compound  theory  remark  formation energy of the neutral defect, referenced to bcc Nb and bcc Mo [eV]
Nb substituting for Mo in an isolated 2H-MoS2 monolayer biaxially compressed by 2%  rev-vdW-DF2  not checked against measurements  -0.07